First-principles data

When a substitutional La impurity at the Hf site in m-hafnium(IV) oxide (net spin 2 μB at charge +1 and 1 μB at charge 0) is calculated with HISS (remark: the same atoms are lower as another defect; such values missed their lab check), the vertical emission energy if radiative (electron capture at charge +1) is 4.37 eV.
We ran r²SCAN+SOC on C14 WBe2 (P63/mmc, hexagonal) (r2SCAN structure) and found that its mean Fermi velocity is 3.66 ×10⁵ m/s.
When interstitial hydrogen in amorphous indium gallium zinc oxide (In:Ga:Zn = 1:2:1) (171-atom sample no. 8) is calculated with r2SCAN (remark: a learned potential made the glass; the activation energy is too high, to judge by measurements), the long-range migration barrier from the deepest site (charge +1) is 1.69 eV.
We ran r²SCAN on r²SCAN+rVV10 geometries on a Hf atom (in a molecule with no bond to the surface; bonded to 4 N) of intact adsorbed Hf(NEtMe)4 on α-cristobalite SiO2(101) surface with 4.9 single silanol groups per nm² (coverage 0.61 per nm²) (remark: at best metastable, as a reacted form is lower) and found that its Bader charge of Hf (ground state) is 2.31 e, its Bader charge of Hf (with the core hole, counting its charge) is 2.30 e and its adsorbate's gain of Bader electrons with the core hole (which overstates the charge transfer) is 0.06.
We ran r2SCAN on tellurium-doped Hf0.5Zr0.5O2 in the polar Pca2_1 phase, Te on 3.12% of cation sites (stress-free, one quasi-random Zr16Hf15TeO64 cell, single domain, axis 1 the long one and 3 along the polarization as counted from fluorite) (remark: not checked against measurements) and found that its piezoelectric constant d33 is -1.4 pm/V, its piezoelectric constant d31 is -3.9 pm/V, its piezoelectric constant d32 is -2.0 pm/V, its piezoelectric constant d15 is -3.5 pm/V, its piezoelectric constant d24 is 7.4 pm/V and its piezoelectric constant d33,f of a clamped film (along c) is -3.14 pm/V.
When bcc W(100) with a flat, clean surface (primitive surface cell) is calculated with r2SCAN (remark: not checked against measurements; the bare face reconstructs in a wider cell), the fraction of electrons reflected into another band is 0.36.
When CH3NH2/t-MoSi2(112) (Si-terminated) is calculated with optB88-vdW//rev-vdW-DF2 (remark: the same calculation in rev-vdW-DF2 missed its lab check on binding energies), the harmonic free energy of adsorption at 10 Pa (200 °C) is 0.02 eV, the harmonic free energy of adsorption at 10 Pa (300 °C) is 0.26 eV and the harmonic free energy of adsorption at 10 Pa (400 °C) is 0.50 eV.
We ran r²SCAN-D4/SMD//B3LYP-D4 on the aqueous cleavage of the Si-N bond of Si(NH2)2F-NHSiH3 (a cluster model of silicon nitride) by acid hydrolysis with H3O⁺ (3 further explicit waters, etchant at 1 mol/L, associative path) (remark: this method missed its lab check; probably overstates the barrier, as another protonated group would leave first; ωB97M-V's Si-N barriers are far below those from measured etch rates) and found that its Gibbs energy barrier at 25 °C (largest rise from the reactants or any minimum reached first) is 26.3 kJ/mol and its log10 of the Eyring rate per bond in s⁻¹ (25 °C, 1 mol/L of etchant) is 8.2.
When Ta on B's site in zinc-blende BP (F-43m) is calculated with r2SCAN, the distance from the Ta atom to its nearest neighbour, P (charge +2) is 2.25 Å, the displacement of the Ta atom from the lattice site (charge +2) is 0.84 Å, the distance from the Ta atom to its nearest neighbour, P (charge +1) is 2.24 Å, the displacement of the Ta atom from the lattice site (charge +1) is 0.99 Å, the distance from the Ta atom to its nearest neighbour, P (charge 0) is 2.25 Å and the displacement of the Ta atom from the lattice site (charge 0) is 0.13 Å.
We ran a collision-limit estimate on CCSD(T)//PBE0-D3(BJ) on the gas-phase reaction MnBr2 → MnBr + Br (remark: not checked against measurements) and found that its log10 of an upper bound on the high-pressure rate constant in s⁻¹ (200 °C) is -25.1, its log10 of an upper bound on the high-pressure rate constant in s⁻¹ (300 °C) is -17.8 and its log10 of an upper bound on the high-pressure rate constant in s⁻¹ (400 °C) is -12.7.
We ran r2SCAN on a defect pair of a substitutional O impurity at the P site and the In vacancy in zincblende indium monophosphide (charge -2) (remark: such values missed their lab check, which had only other elements; one k-point can split like atoms by about 0.3 eV) and found that its initial-state In 3d binding-energy shift from the perfect crystal (mean over 3 atoms 2.8 Å from the defect's centre) is 0.01 eV, its initial-state P 2p binding-energy shift from the perfect crystal (mean over 3 atoms 3.1 Å from the defect's centre) is -1.01 eV, its initial-state In 3d binding-energy shift from the perfect crystal (mean over 6 atoms 4.3 Å from the defect's centre) is -0.63 eV, its initial-state P 2p binding-energy shift from the perfect crystal (mean over 3 atoms 5.0 Å from the defect's centre) is -0.34 eV and its initial-state In 3d binding-energy shift from the perfect crystal (mean over 2 atoms 5.4 Å from the defect's centre) is -0.63 eV.
When MoO2Cl2 adsorbed on a full inhibitor layer of trichloro(propyl)silane (bound by Si(nPr)Cl3 → SiC3H7Cl2* + Cl*; 1.7 per nm²), less one molecule per cell, on clean (100)-oriented TiN surface (1.78 nm² cell, gas at 10 Pa) is calculated with transition-state theory on r²SCAN+rVV10 (remark: not checked against measurements; its electronic state is in doubt; with estimated vibrations), the log10 of the equilibrium fractional coverage by the intact molecule, ignoring reactions (400 °C) is 0.0.
We ran rev-vdW-DF2//r²SCAN+rVV10 on the reaction [C4H9S]* + TiCl4 → Cl* + [C4H9S]TiCl3 at a full inhibitor layer of butanethiol (bound by BuSH → C4H9S* + ½ H2; 5.7 per nm²), less one molecule per cell, on bare Ru(0001) surface (1.57 nm² cell) (remark: not checked against measurements; from a constrained structure, not a true saddle; the products lie above the transition state; the top may be a constrained point on the way into the layer) and found that its transition-state energy (relative to the separated reactants) is -0.01 eV.
When the reaction O-H* + HfCl4 → O-HfCl3* + HCl at a full inhibitor layer of (dimethylamino)trimethylsilane (bound by SiMe3(NMe2) + H* → SiC3H9* + C2H7N; 2.7 per nm²), less one molecule per cell, on a-MoO3 surface (4.1 OH nm⁻²) representing the native oxide of molybdenum (1.46 nm² cell, gas at 10 Pa) is calculated with transition-state theory on optB88-vdW//r²SCAN+rVV10 (remark: not checked against measurements; a surface atom is drawn up, over an unknown barrier; an unconfirmed saddle; one patch of a glass that a learned potential made; with estimated vibrations), the log10 of the net rate per site in s⁻¹, ignoring competing reactions (150 °C) is 4.1, the log10 of the net rate per site in s⁻¹, ignoring competing reactions (250 °C) is 4.1 and the log10 of the net rate per site in s⁻¹, ignoring competing reactions (350 °C) is 4.0.
We ran B2GP-PLYP-D3(BJ)//ωB97X-D3(BJ) on the gas-phase dissociation CFBr3 → CBr3 + F (remark: not checked against measurements) and found that its bond dissociation energy at 0 K is 4.32 eV.
When As on Ga's site in zinc-blende GaAs (F-43m) (net spin 1 μB at charge +1 and 0 μB at charge 0) is calculated with DD-r²SCAN (remark: this level is far from its measurements; such barriers missed their lab check, and real ones can be far lower), the classical capture barrier from the configuration-coordinate curves (electron capture at charge +1) is 0.37 eV, the Marcus capture barrier (electron capture at charge +1) is 0.37 eV, the classical capture barrier from the configuration-coordinate curves (hole capture at charge 0) is 1.32 eV and the Marcus capture barrier (hole capture at charge 0) is 1.04 eV.
When an O vacancy near the interface of monoclinic HfO2(001) on amorphous SiO2 (6.0 Å into the amorphous SiO2 from interface 1, total charge +1, reaction: Si-H-Si → Si-Si + H on a nearby anion) is calculated with r²SCAN + harmonic transition-state theory (remark: one path at one site in one model; only H's modes are counted; no tunnelling; not checked against measurements), the kinetic isotope effect on the forward rate, hydrogen over deuterium (at 125 °C) is 2.2, the kinetic isotope effect on the forward rate, hydrogen over deuterium (at 400 °C) is 1.7, the kinetic isotope effect on the reverse rate, hydrogen over deuterium (at 125 °C) is 4.0 and the kinetic isotope effect on the reverse rate, hydrogen over deuterium (at 400 °C) is 2.4.
We ran r²SCAN+rVV10 on the reaction O-H* + HfCl4 → O-HfCl3* + HCl (first ligand exchange) on hydroxylated α-Al2O3(0001), with 15.3 bridging OH per nm² (1.37 nm² cell) (remark: not checked against measurements; other bonds change too) and found that its reaction energy (from the separated reactants to the separated products) is -1.74 eV, its reaction energy (from the separated reactants to the adsorbed products, before desorption) is -2.46 eV and its desorption energy of the gaseous product is 0.72 eV.
When tetrakis(dimethylamido)hafnium adsorbed on amorphous Si2N2O with 1.7 NH2, 3.4 OH and 3.4 NH per nm² (1.18 nm² cell) is calculated with HSE06-D3(BJ)//r²SCAN+rVV10 (remark: not checked against measurements; crowded by its periodic images; one patch of a glass that a learned potential made; the adsorbed molecule has a nearly broken bond; the slab has a lower form), the molecular adsorption energy (negative if bound) is -1.50 eV.
We ran r²SCAN+rVV10 on wurtzite Al0.83Sc0.17N with In on 2.08% of the cation sites (stress-free, one quasi-random Al39Sc8InN48 cell) and found that its density is 3.446 g/cm³, its effective polar phonon frequency (perpendicular to c) is 637 cm-1 and its effective polar phonon frequency (along c) is 554 cm-1.
When the etch step *OH + *OH → *O + H2O(g) (H2O forming from OH and a neighbouring OH; once the site has reacted with 2 HBr) on bare tetragonal SrTiO3(001), TiO2-ended (1.21 nm² cell) is calculated with r²SCAN+rVV10 (remark: not checked against measurements; a better way to the gas may need less; the initial surface may have a lower form), the overall barrier (largest rise from any state to a later one, desorption included) is 2.13 eV.
When inward diffusion of O at the Al-terminated θ-CuAl2(001) surface (1.4 O atoms/nm², from its most stable site on the surface to that up to 2.15 Å deep) is calculated with rev-vdW-DF2 (remark: not checked against measurements), the overall barrier (without zero-point energy) is 1.72 eV, the zero-point correction to the barrier is -0.02 eV and the rate prefactor (300 °C) is 6.9e+12 s⁻¹.
We ran LAK on r²SCAN geometries on Si-doped InAs (F-43m, 2.8×10²⁰ cm⁻³, 1.56% of In sites substituted) (periodic array of neutral dopants, at the undoped r2SCAN+rVV10 lattice, no spin-orbit coupling) (remark: the same calculation in HSE06 missed its lab check) and found that its calculated change in the band gap (undoped host with as many electrons in jellium) is -0.004 eV.
When gas-phase TeH(CF3) fragmentation yielding TeH and CF3 is calculated with r²SCAN-D4//ωB97X-D3(BJ) (remark: not checked against measurements), the bond dissociation energy at 0 K is 2.02 eV.